Simulation summary

When substitutional Se on the O site in monoclinic hafnia in P2_1/c, #14 (on the O site with 3 Hf neighbours at a mean 2.08 Å, net spin 0 μB at charge +4 and 1 μB at charge +3, in a metastable form at charge +4) is calculated with HSE06 + one-dimensional multiphonon theory (remark: it has rearranged away from the named sites; one charge is never the lowest (negative U); the host also self-traps holes; the repulsion is overstated; such values missed their lab check badly, and real capture can be far faster), the direct multiphonon hole capture cross-section at 300 K, charge state +3 is 1.8e-21 cm², the direct multiphonon hole capture cross-section at 150 K, charge state +3 is 1.5e-23 cm², the direct multiphonon hole capture cross-section at 450 K, charge state +3 is 1.6e-20 cm², the hole capture coefficient Cp at 300 K by direct multiphonon capture, initial charge state +3 is 1.2e-14 cm³/s and the Ea(σp) near 300 K, q = +3 before capture is 0.15 eV.
When a native Ga interstitial in wurtzite gallium nitride (net spin 1 μB at charge +2 and 0 μB at charge +1) is calculated with HISS + one-dimensional multiphonon theory with HSE06 coupling (remark: one vibration describes it poorly; near or past the s-wave limit, so it only shows fast capture; such values missed their lab check badly, and real capture can be far faster), the direct MPE electron capture cross section at 300 K (initial charge +2) is 5.4e-14 cm².
We ran r2SCAN + one-dimensional multiphonon theory with HSE06 coupling on substitutional Hf on the Si site in beta-silicon nitride (net spin 0 μB at charge 0 and 1 μB at charge -1) (remark: near or past the s-wave limit, so it only shows fast capture; such values missed their lab check badly, and real capture can be far faster) and found that its direct MPE electron capture cross section at 300 K (initial charge 0) is 6.6e-14 cm².
We ran HSE06 + one-dimensional multiphonon theory on interstitial B in 4H-SiC in P63mc (net spin 0 μB at charge +1 and 1 μB at charge 0, in a metastable form at charge +1) (remark: one charge is never the lowest (negative U); from an extrapolated curve; other routes probably dominate; such values missed their lab check badly, and real capture can be far faster) and found that its direct multiphonon hole capture cross-section at 300 K, charge state 0 is 4.2e-22 cm², its direct multiphonon hole capture cross-section at 150 K, charge state 0 is 1.6e-22 cm², its direct multiphonon hole capture cross-section at 450 K, charge state 0 is 1.8e-21 cm², its hole capture coefficient Cp at 300 K by direct multiphonon capture, initial charge state 0 is 3.8e-15 cm³/s and its Ea(σp) near 300 K, q = 0 before capture is 0.07 eV.